DFT results

crystal & space group & method & lowest ω$_{opt}$(Γ) (< 0 if imaginary) [cm^-1] \\
\hline
Ti$_{6}$Ir$_{5}$ & Cmmm, no. 65 & PET-OMat-S (machine-learned potential) & 77.20 \\